formula	space group	system	functional	remark	total magnetization of the cell [μB]	largest local spin magnetic moment μ_spin [μB]
CsKNaP	P-3m1	neutral K vacancy, 32-atom cell	PBEsol+D3	-	0.952	0.204
ZnMgSi2P4	I-4, #82	substitutional Sn on the P site (SnP), 1/16 substitution	DFT-r2SCAN	-	1	0.200
TiSn3S8	P3m1	Sb substituting for S (site 7 of 8), 1 in 24	r2SCANh	doubtful: a missing or small moment may come from starting with too little spin, or none	0.000	0.000
Mn2CdBr6	-	neutral Mn vacancy defect (VMn) in a sheet, 36-atom supercell	DFT-r2SCAN	-	33	4.494